Relaxed structures from a DFT study of Te on As's site at the Ga core of the Lomer edge dislocation in GaAs (F-43m)

They can include metastable forms and reference structures, such as a clean host or a free molecule. Learned potentials proposed many of the starting structures, and made any amorphous part.

The defect in the dipole's cell (As279Ga280Te, charge +1), relaxed in r2SCAN:
560
Lattice="19.9079 -20.1493 -2.0116 19.9108 20.1493 1.9971 0 0 16.0337" pbc="T T T"
Ga 19.946 -18.004 -0.006
As 22.047 -16.564 -0.009
As 18.072 -16.511 -0.007
Ga 24.432 -12.275 -0.009
Ga 20.441 -12.249 -0.008
Ga 16.546 -12.143 -0.006
Ga 12.632 -11.98 -0.005
As 26.51 -10.875 -0.009
As 18.533 -10.755 -0.007
As 22.453 -10.81 -0.01
As 10.616 -10.676 -0.004
As 14.639 -10.68 -0.006
Ga 8.637 -6.686 -0.003
Ga 12.598 -6.677 -0.005
Ga 16.503 -6.57 -0.006
Ga 20.371 -6.477 -0.008
Ga 24.379 -6.466 -0.01
Ga 28.467 -6.373 -0.01
Ga 32.578 -6.376 -0.012
As 10.613 -5.362 -0.004
As 6.722 -5.243 -0.003
As 14.507 -5.231 -0.005
As 18.358 -5.041 -0.007
As 22.32 -5.027 -0.008
As 26.357 -4.973 -0.01
As 34.689 -4.976 -0.012
As 30.523 -4.852 -0.011
Ga 9.478 -1.378 -0.005
Ga 11.899 -1.267 -0.004
Ga 5.294 -0.996 -0.001
Ga 1.493 -0.754 -0.001
Ga 15.698 -0.833 -0.006
Ga 19.7 -0.745 -0.007
Ga 23.732 -0.699 -0.009
Ga 37.305 -0.703 -0.014
Ga 27.821 -0.62 -0.01
Ga 33.224 -0.621 -0.012
As 19.551 -19.404 1.998
Ga 18.29 -15.095 1.998
Ga 22.257 -15.138 1.998
As 20.327 -13.672 1.996
As 24.339 -13.723 1.999
As 16.476 -13.519 1.998
Ga 18.533 -9.363 1.998
Ga 22.456 -9.364 1.995
Ga 26.5 -9.385 1.996
Ga 30.524 -9.393 1.995
Ga 10.618 -9.336 2.001
Ga 14.629 -9.335 1.998
As 8.607 -8.023 2.002
As 12.625 -8.018 1.999
As 16.581 -7.936 1.999
As 20.472 -7.9 1.996
As 24.463 -7.925 1.995
As 28.511 -7.87 1.994
Ga 10.618 -4.044 2.011
Ga 6.842 -3.894 2.001
Ga 14.402 -3.877 2.003
Ga 18.169 -3.63 1.997
Ga 22.135 -3.597 1.996
Ga 26.222 -3.518 1.994
Ga 34.821 -3.522 1.992
Ga 30.522 -3.359 1.993
As 8.782 -2.529 2.024
As 12.449 -2.532 2.012
As 16.117 -2.22 2
As 20.053 -2.15 1.997
As 24.061 -2.117 1.996
As 36.982 -2.12 1.991
As 28.224 -2.022 1.994
As 32.822 -2.023 1.992
Ga 13.086 1.899 2.01
Ga 4.054 2.096 2.018
Ga 17.189 2.096 1.998
Ga 21.196 2.144 1.996
Ga 25.132 2.204 1.996
Ga 35.921 2.205 1.99
Ga 28.793 2.682 1.994
Ga 32.259 2.682 1.993
As 10.646 3.154 2.018
As 6.239 3.499 2.015
As 15.002 3.474 2
As 19.102 3.584 1.998
As 23.071 3.636 1.997
As 26.771 3.932 1.994
As 34.282 3.933 1.992
As 30.527 4.278 1.993
Ga 8.601 7.739 2.007
Ga 12.633 7.729 2.001
Ga 16.708 7.865 1.999
Ga 20.701 7.896 1.997
Ga 24.596 8.004 1.995
Ga 28.512 8.168 1.994
As 10.618 9.253 2.001
As 14.63 9.268 1.999
As 18.686 9.332 1.998
As 22.609 9.391 1.996
As 26.503 9.467 1.995
Ga 24.634 13.569 1.995
Ga 16.756 13.676 1.999
Ga 20.758 13.658 1.997
As 18.815 15.115 1.997
As 22.773 15.092 1.996
As 5.087 -2.272 2.057
Ga 8.26 2.066 2.174
Ga 19.948 -18.003 4.002
As 22.043 -16.563 4.001
As 18.072 -16.512 4.001
Ga 24.43 -12.272 4.003
Ga 20.441 -12.249 4.001
Ga 16.546 -12.142 4.003
Ga 12.632 -11.98 4.004
As 26.509 -10.874 4
As 18.532 -10.755 4.002
As 22.451 -10.807 4.001
As 10.616 -10.676 4.005
As 14.639 -10.679 4.003
Ga 8.634 -6.686 4.009
Ga 12.603 -6.682 4.005
Ga 16.504 -6.57 4.004
Ga 20.371 -6.477 4
Ga 24.379 -6.465 3.999
Ga 28.468 -6.373 3.998
Ga 32.579 -6.375 3.997
As 10.617 -5.372 4.013
As 6.726 -5.236 4.012
As 14.509 -5.232 4.008
As 18.358 -5.04 4.002
As 22.32 -5.027 4
As 26.357 -4.972 3.998
As 34.69 -4.975 3.997
As 30.524 -4.852 3.997
Ga 9.419 -1.232 4.012
Ga 11.851 -1.244 4.008
Ga 1.528 -0.75 4.01
Ga 5.543 -0.812 4.021
Ga 15.692 -0.829 4.005
Ga 19.699 -0.745 4.001
Ga 23.732 -0.699 4
Ga 37.317 -0.701 3.995
Ga 27.821 -0.62 3.998
Ga 33.228 -0.621 3.996
As 7.765 0.534 4.034
As 13.493 0.525 4.013
As 3.669 0.696 4.015
As 17.561 0.693 4.002
As 21.59 0.744 4.001
As 25.625 0.817 4
As 35.427 0.818 3.995
As 29.283 1.344 3.998
As 31.769 1.345 3.997
Ga 10.625 4.672 4.03
Ga 6.397 4.941 4.024
Ga 14.834 4.914 4.008
Ga 18.886 5.006 4.002
Ga 22.852 5.051 4.001
Ga 26.681 5.304 3.999
Ga 34.373 5.305 3.996
Ga 30.527 5.577 3.997
As 8.581 6.233 4.011
As 12.66 6.229 4.009
As 16.796 6.413 4.003
As 20.814 6.474 4.002
As 24.665 6.628 3.999
As 28.517 6.835 3.998
As 32.536 6.836 3.997
Ga 14.638 10.758 4.004
Ga 18.681 10.776 4.003
Ga 22.607 10.782 4.001
Ga 26.514 10.81 3.999
As 16.675 12.218 4.004
As 20.665 12.24 4.003
As 24.561 12.208 4.002
As 12.629 12.278 4.005
Ga 18.995 16.544 4.003
Ga 22.939 16.483 4.014
As 21.078 17.992 4.004
As 19.553 -19.404 6.005
Ga 18.291 -15.096 6.005
Ga 22.258 -15.137 6.004
As 20.328 -13.672 6.005
As 24.345 -13.731 6.003
As 16.477 -13.52 6.006
Ga 18.534 -9.363 6.007
Ga 22.454 -9.362 6.004
Ga 26.499 -9.383 6.003
Ga 30.524 -9.392 6.002
Ga 10.618 -9.336 6.01
Ga 14.63 -9.336 6.008
As 8.607 -8.024 6.013
As 12.626 -8.021 6.01
As 16.581 -7.937 6.008
As 20.471 -7.899 6.005
As 24.463 -7.924 6.003
As 28.511 -7.869 6.002
Ga 10.618 -4.031 6.01
Ga 6.849 -3.865 6.01
Ga 14.394 -3.868 6.009
Ga 18.167 -3.629 6.006
Ga 22.134 -3.596 6.004
Ga 26.222 -3.517 6.002
Ga 34.826 -3.52 6.001
Ga 30.524 -3.358 6.002
As 8.793 -2.51 6.008
As 12.445 -2.519 6.012
As 5.122 -2.218 6.014
As 16.116 -2.218 6.008
As 20.052 -2.149 6.006
As 24.061 -2.117 6.004
As 36.989 -2.118 5.999
As 28.225 -2.022 6.003
As 32.825 -2.023 6.001
Ga 8.194 1.928 6.031
Ga 13.057 1.915 6.012
Ga 4.056 2.107 6.018
Ga 17.185 2.097 6.006
Ga 21.195 2.144 6.005
Ga 25.131 2.204 6.004
Ga 35.922 2.205 5.999
Ga 28.794 2.681 6.002
Ga 32.259 2.682 6.001
As 10.62 3.119 6.013
As 6.244 3.476 6.013
As 14.996 3.469 6.009
As 19.1 3.583 6.006
As 23.07 3.635 6.005
As 26.771 3.931 6.002
As 34.282 3.932 6
As 30.526 4.278 6.001
Ga 8.6 7.736 6.015
Ga 12.635 7.732 6.013
Ga 16.709 7.865 6.008
Ga 20.702 7.896 6.006
Ga 24.597 8.004 6.004
Ga 28.512 8.168 6.003
As 10.618 9.252 6.011
As 14.632 9.27 6.009
As 18.687 9.333 6.008
As 22.609 9.391 6.005
As 26.503 9.467 6.004
Ga 24.641 13.574 6.006
Ga 16.758 13.678 6.008
Ga 20.759 13.658 6.011
As 18.817 15.117 6.008
As 22.773 15.09 6.02
Ga 19.948 -18.003 8.009
As 22.043 -16.563 8.007
As 18.072 -16.512 8.009
Ga 24.43 -12.272 8.003
Ga 20.441 -12.249 8.009
Ga 16.547 -12.144 8.011
Ga 12.633 -11.981 8.012
As 26.509 -10.875 8.005
As 18.533 -10.756 8.011
As 22.451 -10.808 8.006
As 10.617 -10.678 8.013
As 14.64 -10.682 8.011
Ga 8.634 -6.679 8.014
Ga 12.6 -6.677 8.012
Ga 16.502 -6.568 8.011
Ga 20.371 -6.476 8.009
Ga 24.379 -6.465 8.007
Ga 28.468 -6.372 8.006
Ga 32.58 -6.374 8.005
As 10.615 -5.364 8.013
As 6.729 -5.225 8.014
As 14.507 -5.229 8.012
As 18.358 -5.04 8.01
As 22.32 -5.027 8.009
As 26.357 -4.972 8.007
As 34.692 -4.975 8.005
As 30.525 -4.851 8.006
Ga 9.406 -1.235 8.012
Ga 11.84 -1.239 8.013
Ga 5.553 -0.819 8.015
Ga 15.685 -0.824 8.011
Ga 1.537 -0.742 8.016
Ga 19.697 -0.744 8.01
Ga 23.731 -0.699 8.008
Ga 37.32 -0.699 8.003
Ga 27.821 -0.62 8.007
Ga 33.23 -0.62 8.005
As 7.754 0.531 8.014
As 13.485 0.529 8.011
As 3.678 0.696 8.016
As 17.558 0.694 8.01
As 21.589 0.744 8.009
As 25.625 0.816 8.009
As 35.428 0.818 8.003
As 29.283 1.344 8.006
As 31.769 1.345 8.005
Ga 10.618 4.65 8.013
Ga 6.404 4.924 8.014
Ga 14.832 4.914 8.011
Ga 18.885 5.006 8.01
Ga 22.852 5.05 8.009
Ga 26.681 5.303 8.007
Ga 34.373 5.305 8.004
Ga 30.527 5.577 8.005
As 8.582 6.225 8.014
As 12.654 6.221 8.012
As 16.796 6.411 8.011
As 20.814 6.473 8.01
As 24.666 6.627 8.007
As 28.517 6.835 8.006
As 32.537 6.836 8.005
Ga 14.64 10.76 8.012
Ga 18.682 10.776 8.013
Ga 22.609 10.783 8.01
Ga 26.515 10.81 8.009
As 16.677 12.219 8.012
As 20.666 12.24 8.014
As 24.563 12.21 8.011
As 12.63 12.279 8.013
Ga 19.005 16.549 8.011
Ga 22.976 16.52 8.011
As 21.09 17.998 8.012
As 19.551 -19.404 10.013
Ga 18.29 -15.095 10.013
Ga 22.257 -15.138 10.011
As 20.328 -13.673 10.013
As 24.339 -13.723 10.007
As 16.476 -13.519 10.015
Ga 18.534 -9.363 10.014
Ga 22.456 -9.364 10.012
Ga 26.5 -9.385 10.009
Ga 30.524 -9.393 10.008
Ga 10.618 -9.337 10.016
Ga 14.63 -9.336 10.014
As 8.607 -8.024 10.015
As 12.626 -8.021 10.014
As 16.581 -7.937 10.014
As 20.472 -7.9 10.013
As 24.464 -7.925 10.011
As 28.511 -7.87 10.01
Ga 10.618 -4.031 10.015
Ga 6.849 -3.865 10.018
Ga 14.394 -3.868 10.015
Ga 18.167 -3.629 10.013
Ga 22.134 -3.596 10.012
Ga 26.223 -3.517 10.011
Ga 34.826 -3.52 10.009
Ga 30.524 -3.358 10.01
As 8.793 -2.51 10.015
As 12.445 -2.518 10.015
As 5.122 -2.218 10.017
As 16.116 -2.218 10.013
As 20.052 -2.149 10.013
As 24.061 -2.117 10.012
As 36.989 -2.119 10.007
As 28.225 -2.022 10.011
As 32.825 -2.023 10.009
Ga 8.194 1.929 9.997
Ga 13.057 1.914 10.011
Ga 4.056 2.107 10.014
Ga 17.184 2.097 10.013
Ga 21.195 2.144 10.013
Ga 25.131 2.204 10.013
Ga 35.922 2.205 10.007
Ga 28.794 2.682 10.01
Ga 32.259 2.682 10.009
As 10.62 3.119 10.013
As 6.243 3.476 10.016
As 14.996 3.469 10.014
As 19.1 3.583 10.014
As 23.07 3.635 10.013
As 26.771 3.932 10.011
As 34.282 3.933 10.009
As 30.527 4.278 10.01
Ga 8.6 7.736 10.013
Ga 12.635 7.731 10.012
Ga 16.708 7.864 10.014
Ga 20.701 7.895 10.013
Ga 24.596 8.002 10.012
Ga 28.512 8.167 10.011
As 10.618 9.252 10.016
As 14.632 9.27 10.015
As 18.686 9.331 10.015
As 22.609 9.39 10.012
As 26.503 9.465 10.012
Ga 24.645 13.582 10.012
Ga 16.761 13.679 10.016
Ga 20.769 13.669 10.014
As 18.821 15.119 10.015
As 22.786 15.107 10.013
Ga 19.946 -18.004 12.016
As 22.047 -16.564 12.017
As 18.072 -16.511 12.017
Ga 24.433 -12.275 12.015
Ga 20.441 -12.249 12.017
Ga 16.546 -12.142 12.019
Ga 12.633 -11.98 12.02
As 26.51 -10.875 12.014
As 18.533 -10.756 12.019
As 22.453 -10.81 12.017
As 10.616 -10.676 12.021
As 14.639 -10.679 12.02
Ga 8.634 -6.686 12.019
Ga 12.603 -6.682 12.018
Ga 16.505 -6.57 12.018
Ga 20.372 -6.477 12.017
Ga 24.379 -6.465 12.015
Ga 28.468 -6.373 12.014
Ga 32.578 -6.375 12.013
As 10.617 -5.372 12.013
As 6.726 -5.236 12.015
As 14.509 -5.232 12.016
As 18.359 -5.04 12.017
As 22.32 -5.027 12.017
As 26.357 -4.972 12.015
As 34.69 -4.976 12.012
As 30.524 -4.852 12.014
Ga 9.418 -1.233 12.012
Ga 11.85 -1.243 12.019
Ga 5.543 -0.812 12.009
Ga 15.692 -0.829 12.016
Ga 1.528 -0.75 12.023
Ga 19.699 -0.745 12.018
Ga 23.732 -0.699 12.016
Ga 37.317 -0.7 12.011
Ga 27.821 -0.62 12.015
Ga 33.228 -0.621 12.013
As 7.764 0.533 11.993
As 13.492 0.525 12.011
As 3.67 0.697 12.018
As 17.56 0.694 12.017
As 21.59 0.744 12.017
As 25.625 0.817 12.017
As 35.427 0.818 12.011
As 29.283 1.344 12.015
As 31.769 1.345 12.013
Ga 10.624 4.671 11.997
Ga 6.397 4.941 12.005
Ga 14.834 4.913 12.015
Ga 18.886 5.006 12.018
Ga 22.852 5.05 12.017
Ga 26.681 5.304 12.015
Ga 34.373 5.305 12.013
Ga 30.527 5.577 12.014
As 8.581 6.232 12.016
As 12.659 6.228 12.016
As 16.796 6.412 12.019
As 20.814 6.473 12.018
As 24.666 6.627 12.016
As 28.517 6.835 12.015
As 32.537 6.836 12.014
Ga 14.639 10.758 12.02
Ga 18.682 10.776 12.017
Ga 22.609 10.783 12.015
Ga 26.515 10.81 12.015
As 16.675 12.218 12.019
As 20.666 12.24 12.013
As 24.563 12.21 12.013
As 12.63 12.278 12.02
Ga 19.005 16.549 12.019
Ga 22.976 16.52 12.016
As 21.09 17.998 12.015
Ga 8.256 2.063 13.855
As 19.53 -19.4 14.022
Ga 18.291 -15.096 14.022
Ga 22.26 -15.138 14.021
As 20.33 -13.673 14.021
As 24.348 -13.732 14.02
As 16.477 -13.519 14.024
Ga 18.533 -9.362 14.023
Ga 22.456 -9.364 14.02
Ga 26.5 -9.385 14.019
Ga 30.523 -9.393 14.018
Ga 10.618 -9.336 14.025
Ga 14.629 -9.335 14.024
As 8.606 -8.023 14.025
As 12.624 -8.018 14.025
As 16.581 -7.936 14.023
As 20.472 -7.9 14.021
As 24.464 -7.925 14.02
As 28.511 -7.87 14.019
Ga 10.618 -4.044 14.014
Ga 6.841 -3.894 14.027
Ga 14.402 -3.877 14.021
Ga 18.169 -3.63 14.022
Ga 22.135 -3.597 14.021
Ga 26.222 -3.518 14.019
Ga 34.821 -3.522 14.017
Ga 30.522 -3.359 14.018
As 8.782 -2.529 14
As 12.449 -2.532 14.014
As 5.087 -2.272 13.975
As 16.117 -2.22 14.021
As 20.053 -2.15 14.022
As 24.061 -2.117 14.021
As 36.982 -2.12 14.015
As 28.224 -2.022 14.019
As 32.822 -2.023 14.017
Ga 13.084 1.9 14.013
Ga 4.054 2.097 14.014
Ga 17.189 2.096 14.021
Ga 21.196 2.144 14.021
Ga 25.132 2.204 14.021
Ga 35.921 2.205 14.015
Ga 28.794 2.682 14.019
Ga 32.259 2.682 14.018
As 10.643 3.152 14.008
As 6.239 3.499 14.014
As 15.002 3.473 14.023
As 19.102 3.584 14.022
As 23.071 3.636 14.022
As 26.771 3.932 14.02
As 34.282 3.933 14.017
As 30.527 4.278 14.018
Ga 8.601 7.738 14.02
Ga 12.633 7.729 14.023
Ga 16.708 7.865 14.023
Ga 20.701 7.896 14.021
Ga 24.596 8.004 14.02
Ga 28.512 8.168 14.019
As 10.618 9.252 14.024
As 14.63 9.268 14.024
As 18.687 9.332 14.022
As 22.609 9.391 14.019
As 26.503 9.467 14.019
Ga 24.64 13.574 14.017
Ga 16.757 13.677 14.023
Ga 20.759 13.658 14.017
As 18.817 15.116 14.021
As 22.773 15.09 14.007
As 13.497 0.531 16.028
Te 7.707 0.565 16.032
As 3.626 0.711 16.033
As 17.562 0.694 16.026
As 21.59 0.744 16.026
As 25.625 0.816 16.025
As 35.42 0.818 16.02
As 29.282 1.345 16.023
As 31.767 1.345 16.022
Ga 10.608 4.669 16.029
Ga 6.415 4.934 16.032
Ga 14.833 4.913 16.028
Ga 18.886 5.006 16.027
Ga 22.852 5.051 16.026
Ga 26.681 5.304 16.024
Ga 34.373 5.305 16.021
Ga 30.527 5.577 16.023
As 8.582 6.238 16.03
As 12.654 6.221 16.029
As 16.795 6.412 16.028
As 20.814 6.474 16.026
As 24.665 6.628 16.024
As 28.517 6.835 16.023
As 32.537 6.836 16.022
Ga 14.638 10.757 16.028
Ga 18.681 10.776 16.027
Ga 22.607 10.782 16.024
Ga 26.514 10.81 16.024
As 16.674 12.218 16.028
As 20.664 12.24 16.024
As 24.561 12.208 16.022
As 12.629 12.277 16.029
Ga 18.995 16.544 16.026
Ga 22.939 16.483 16.012
As 21.078 17.992 16.023
